Compound	Space group	System	Functional	Remark	Result
AcPt2Pb2	P21/m	(101) surface	r2SCAN	perhaps lowered by a distortion	surface energy γ 0.7 J/m2
Ru(0001) slab with an additional 1 O, 2 Ru and 1 H (config. 190529)	-	-	r2SCAN	-	energy change from the start -1.02 eV
antiperovskite Y3SnC	-	(310) facet	r2SCAN+rVV10	-	surface energy γ 1.5 J/m2
NbMnSb	F-43m	-	r2SCAN	-	ΔH_f -0.1 eV atom⁻¹